Computed values

HSE06 hybrid DFT predicts that an O vacancy with an extra NH near the interface between amorphous InGaZnO4 and its amorphous SiO2 overlayer (structural model 2) (in the amorphous InGaZnO4, 2.3 Å away from interface 1) (remark: one site in one model; the defect moves or rebonds away from this site; an unsure charge correction; a lower structure may be missing; not checked against measurements) has a NH binding energy Eb (vs. free radical, EF at the a-InGaZnO4 CBM, positive = bound) of 3.62 eV.

HISS predicts that an O vacancy with extra NH, near the a-HfO2/a-In2O3 interface (in the amorphous In2O3, 2.4 Å away from interface 1) (remark: one site in one model; a lower structure may be missing; not checked against measurements) has a NH binding energy Eb (vs. free radical, EF at the a-In2O3 CBM, positive = bound) of 2.72 eV.